Computed values

Crystal  Symmetry  observed  Method  Result
CaAgPO4  Cmcm, #63  -  Boltzmann equation in the hybrid HSE06  coherence fraction κ_C/κ_L at 300 K (HSE06, BTE) 18.06 %; HSE06 anisotropy ratio (max/min) of the lattice thermal conductivity at 300 K 1.61; lowest principal lattice thermal conductivity κ_lat at T = 300 K with the HSE06 hybrid functional 1.88 W/(m·K); mean relative phonon linewidth at 300 K (HSE06) 4.2 %; average κ_L at 300 K (HSE06, BTE) 2.36 W/(m·K)
AgMg2AlTe4  I-42m  -  Boltzmann equation in the hybrid HSE06  coherence fraction κ_C/κ_L at 300 K (HSE06, BTE) 2.39 %; lattice thermal conductivity anisotropy ratio κ_max/κ_min at 300 K (BTE, HSE06) 1.06; smallest principal value of the HSE06 BTE lattice thermal conductivity tensor at 300 K 2.96 W/(m·K); HSE06-BTE average phonon linewidth normalized by frequency at 300 K 1.51 %; average κ_L at 300 K (HSE06, BTE) 3.01 W/(m·K); HSE06 mean lattice thermal conductivity κ_lat at 300 K including boundary scattering in 20 nm grains 0.877 W/(m·K)
perovskite YScO3  -  YScO3 (cubic sesquioxide, Ia-3): thermal conductivity 4.1 W/(m K) (single crystal, undoped)  Boltzmann equation in the hybrid HSE06  coherence fraction κ_C/κ_L at 300 K (HSE06, BTE) 18.06 %; lattice thermal conductivity anisotropy ratio κ_max/κ_min at 300 K (BTE, HSE06) 1.09; smallest principal value of the HSE06 BTE lattice thermal conductivity tensor at 300 K 3.23 W/(m·K); HSE06-BTE average phonon linewidth normalized by frequency at 300 K 3.81 %; average κ_L at 300 K (HSE06, BTE) 3.34 W/(m·K); HSE06 mean lattice thermal conductivity κ_lat at 300 K including boundary scattering in 20 nm grains 2 W/(m·K)
CuCd2InS4  I-42m, #121  -  Boltzmann equation in the hybrid HSE06  coherence fraction κ_C/κ_L at 300 K (HSE06, BTE) 1.82 %; lattice thermal conductivity anisotropy ratio κ_max/κ_min at 300 K (BTE, HSE06) 1.10; smallest principal value of the HSE06 BTE lattice thermal conductivity tensor at 300 K 7.68 W/(m·K); HSE06-BTE average phonon linewidth normalized by frequency at 300 K 2.16 %; average lattice thermal conductivity at 300 K (HSE06) 7.9 W/(m·K)
Sc2TiO5  Cmcm  -  Boltzmann equation in the hybrid HSE06  coherence fraction κ_C/κ_L at 300 K (HSE06, BTE) 7.45 %; HSE06 anisotropy ratio (max/min) of the lattice thermal conductivity at 300 K 1.13; lowest principal lattice thermal conductivity κ_lat at T = 300 K with the HSE06 hybrid functional 8.49 W/(m·K); mean relative phonon linewidth at 300 K (HSE06) 2.5 %; average κ_L at 300 K (HSE06, BTE) 9.21 W/(m·K)